Simulation summary

We ran HSE06 on Ti2VMo2 in R-3m and found that its energy of formation is -0.04 eV per atom.

We ran PBEsol on MoIr₅ in Cmmm and found that its density of states within about 0.2 eV of the Fermi level is 0.723 states/eV per atom, its shear modulus (Hill average) is 229.9 GPa, its Young's modulus (Hill average) is 571.3 GPa, its Poisson's ratio (Hill average) is 0.243, its longitudinal speed of sound in a polycrystal is 5.729 km/s and its transverse speed of sound in a polycrystal is 3.340 km/s.

We ran r2SCAN on zinc-blende SnGe and found that its volume is 28.8 Å³ per atom.

We ran r2SCAN on CN in Pnnm (-4.5% biaxial strain in the (010) plane, other dimensions held) and found that its energy relative to the unstrained cell is 95.64 meV/atom and its mean in-plane stress, positive in tension is -60.77 GPa.

We ran HSE06 on Ti₃NiN in Cmcm and found that its volume is 12.5 Å³ per atom.

When Sc₂TaNbO₈ in P1̄ is calculated with SevenNet-0+D3(BJ) (machine-learned potential) (remark: doubtful: the cell and its end members may not have kept one structure), the energy of mixing from ScTaO4 and ScNbO4 in the P21/c structure is -0.512 meV/atom.

When HfCuRhIn in F4̄3m is calculated with WC, the density of states within about 0.2 eV of the Fermi level is 0.606 states/eV per atom and the mean Fermi velocity is 4.228 10⁵ m/s.

When CsRb₅C₂O₆F₂ in Pm is calculated with PBEsol, the lowest optical phonon at the zone centre (negative if imaginary) is -51.88 cm⁻¹, the mean electronic relative permittivity is 2.483 and the long-wavelength refractive index (mean over directions) is 1.576.

When Sr₃CaBr₈ in I4/mmm is calculated with r2SCAN (remark: without LO-TO splitting), the top optical phonon is 153 cm⁻¹.

When IrRh in P6̄m2 is calculated with r2SCAN, the density of states within about 0.2 eV of the Fermi level is 1.384 states/eV per atom, the mean Fermi velocity is 4.381 10⁵ m/s, the Drude plasma energy (mean over directions) is 8.279 eV, the Drude plasma energy (in the basal plane) is 7.969 eV, the Drude plasma energy (along c) is 8.865 eV and the resistivity times mean free path, ρλ (mean over directions) is 4.063 10⁻¹⁶ Ω m².

When 2H-NbSe2 in P63/mmc is calculated with GFN1-xTB (tight binding), the lowest optical phonon at the zone centre (negative if imaginary) is -33.06 cm⁻¹.

When Ba₂Mg₂Sb₂O in P6₃/mmc is calculated with HSE06, the calculated smallest direct gap is 2.032 eV.

When LuGa₄N₅ in I4/m is calculated with rev-vdW-DF2 (remark: doubtful: it includes the strain energy of another functional's geometry), the energy of formation is -0.49 eV per atom.

We ran HSE06 on GaInNAs in Pmn2₁ and found that its density of states within about 0.2 eV of the Fermi level is 0.011 states/eV per atom.

When CsKNaP in P-3m1 is calculated with HSE06, the energy of formation is -0.28 eV per atom.

When Cs₂Na₃LiAs₂ in Pm is calculated with PET-OMat-S (machine-learned potential), the energy of formation is -0.40 eV per atom.